With DFT (r2SCAN), we obtain for a bromine interstitial defect in PtAl2 (platinum dialuminide) (space group Fm-3m, No. 225) (Br kicks out one Pt and occupies its site, Br2 partial pressure of 1 bar, neglecting compound formation) (remark: not checked against measurements; the lowest interstitial has a host atom off its site, which may take a high barrier to reach; in the undisturbed crystal it would dissolve less, bind to vacancies much more strongly and perhaps move faster) a log10 of the solubility in Br atoms per host atom (100 °C) of -19.0, a log10 of the solubility in Br atoms per host atom (400 °C) of -12.2 and a log10 of the solubility in Br atoms per host atom (800 °C) of -8.9.
Calculations on a bromine interstitial defect in RuSi (ruthenium monosilicide) (space group Pm-3m, No. 221) (at 1 bar Br2, assuming no compound formation) with PBEsol on rescaled r2SCAN geometries (remark: not checked against measurements; the small cell strains the interstitial, raising its energy) yield a log10 of the solubility in Br atoms per host atom (100 °C) of -143.8, a log10 of the solubility in Br atoms per host atom (400 °C) of -81.3 and a log10 of the solubility in Br atoms per host atom (800 °C) of -52.3.